Simulation summary

Ru(0001) on MgO(110) (rock salt structure) | r2SCAN+rVV10 | spacing: 2.16 Å
Nb2O5 (110) (B-type pentoxide structure) with a CuPd (110) overlayer | r2SCAN+rVV10 | spacing: 2.00 Å
GeO2 (0001) (quartz structure) with a Re (0001) overlayer | r2SCAN+rVV10 | spacing: 2.11 Å
Ta2C (01−11) (anti-CdI2 structure) with a RuAl (110) overlayer | r2SCAN+rVV10 | spacing: 2.21 Å
Bi2O3 (010) (bismite structure) with a Cu (111) overlayer | r2SCAN+rVV10 | spacing: 1.96 Å
Ni(001) on Si3N4(0001) (β-silicon nitride structure) | r2SCAN+rVV10 | spacing: 1.48 Å
NaTaO3 (010) (orthorhombic perovskite structure) with an In (101) overlayer | r2SCAN+rVV10 | spacing: 2.34 Å
AlN (10−10) (wurtzite structure) with a Co (0001) overlayer | r2SCAN+rVV10 | spacing: 2.05 Å
MgTiO3 (10−14) (ilmenite structure) with a Cu (001) overlayer | r2SCAN+rVV10 | spacing: 1.55 Å
La2O3 (0001) (A-type sesquioxide structure) with a Nb (110) overlayer | r2SCAN+rVV10 | spacing: 1.45 Å
SnO (001) (litharge structure) with a Pt (111) overlayer | r2SCAN+rVV10 | spacing: 2.15 Å
SnO (001) (litharge structure) with a RuAl (110) overlayer | r2SCAN+rVV10 | spacing: 2.39 Å